Simulation summary

Q: What does r2SCAN+rVV10 give for a surface Si atom (bonded to 3 Si, and to N of the adsorbate; 1.4 Å below the adsorbate-free surface's top heavy atom) beside reacted Ti(NMe2)4 (split into C6H18FN3Ti (with F from the slab, with no bond to the surface) and C2H6N (on Si)) on Si(100)-(2×1):F with F–Si–Si–F dimers (areal coverage of 0.85 per square nanometer) (remark: other products may be lower)?
A: The shortest Si–Si bond length is 2.36 Å, the largest bond length d(Si–Si) is 2.49 Å and the interatomic distance of the Si-N bond (substrate to adsorbate) is 1.72 Å.